DFT results

Crystal; Symmetry; System; Functional; Remark; γ_surf [J m-2]
Zr2TiN3; I4/mmm; (110) surface, 6.8 Å film; DFT-PBE; -; 1.26
TiO; P-62m; (10-10) surface, 11.6 Å film; MACE-MPA-0 (machine-learned potential); -; 1.14
CoNi2; P-3m1; (0001) surface, 6.0 Å film; PET-OMat-S (machine-learned potential); -; 1.91
MgCuAl2; Cmcm; (001) surface, 7.0 Å film; PET-OMat-S (machine-learned potential); -; 1.36
Mg2ZnO3; P21/m; (100) surface, 15.3 Å film; DFT (r2SCAN); doubtful: it includes the strain energy of another functional's geometry; 3.02
B20 NiSi(001); -; 4.5 Å film; DFT-PBEsol; -; 1.19
PbF₂(001); P4₁2₁2, no. 92; 12.1 Å film; r2SCAN+D3(BJ); doubtful: it includes the strain energy of another functional's geometry; 0.48
Cr₂GaC MAX phase(10-10); -; 12.3 Å film; MACE-MPA-0 (machine-learned potential); -; 2.43
CuGaO2; Pna21; (100) surface, 10.7 Å film; MACE-MPA-0 (machine-learned potential); -; 0.66
AlB3N2P2; Cm; (010) surface, 7.6 Å film; DFT (LDA); doubtful: it includes the strain energy of another functional's geometry; 0.83
TiNbSi4; F222; (110) surface, 8.4 Å film; DFT-PBE; -; 2.35
rhombohedral Sb(11-20); R-3m, no. 166; 4.4 Å film; optB88-vdW; doubtful: it includes the strain energy of another functional's geometry; 0.41
ZnSnO₃(001); C2/m, no. 12; 22.6 Å film; DFT-PBEsol; -; 0.92
InGaNAs; P3m1; (11-20) surface, 7.5 Å film; DFT (r2SCAN); -; 0.57
NaCuSe(100); P4/nmm, no. 129; 10.1 Å film; DFT (r2SCAN); doubtful: it includes the strain energy of another functional's geometry; 0.47
TiAu₂(001); I4/mmm, no. 139; 16.9 Å film; PET-OMat-S (machine-learned potential); -; 1.57